According to r²SCAN+U+rVV10, Cl6LiMnRb2 in P-3m1, no. 164 has a magnetization M of 0.40 μB per atom.
At the r2SCAN level, Bi4NbTi4 in I4/m, no. 87 shows a magnetization M of 0.20 μB per atom.
At the r²SCAN+U+rVV10 level, Br6PuRbTi in Cc, no. 9 shows a magnetization M of 0.78 μB per atom.
According to r²SCAN+U+rVV10, Br8Fe2KMn in P1, no. 1 has a magnetization M of 0.33 μB per atom.